Computed values

Crystal  Space group  System  measured  Method  Remark  Result
GaAs  Cmcm  -  GaAs (F-43m): formation enthalpy -17 kcal/mol (298 K)  LDA  doubtful: it includes the strain energy of another functional's geometry  formation energy -0.04 eV atom⁻¹
BaNiGe₂  Cmcm  -  -  SOGGA  -  cell volume per atom 20.7 Å³ per atom
B5PAs3Sb  R3m  +3% biaxial strain in the (10-10) plane  -  r²SCAN  -  total energy per atom referenced to zero strain 25.90 meV per atom; mean in-plane normal stress in the tension-positive convention 9.295 GPa
MgSnP₂O₈  C2/m  (010) in-plane biaxial strain of +1%  -  MACE-MPA-0 (machine-learned potential)  -  cell volume per atom 12.2 Å³ per atom
Eu₂Zn₂GeSn  P-6m2  -  -  HSE12s  doubtful: it relaxed to a cell whose proportions differ from the given one's by over 8%; without LO-TO splitting  highest-frequency Γ mode without LO–TO splitting 212 cm-1
LiLuPdGe  F-43m  -  -  optB86b-vdW  -  C44 63.33 GPa; ν_VRH 0.315; v_L (polycrystal) 4.081 km/s; v_t (polycrystal) 2.121 km/s; θ_D from the mean sound velocity 277.7 K
Cu2SO3  P21/c  +1.6% biaxial strain in the (010) plane  -  r²SCAN  -  cell volume per atom 11.6 Å³ per atom
Zn₂CrS₄  Fmm2  -  -  HSE06  -  theoretical bandgap 2.09 eV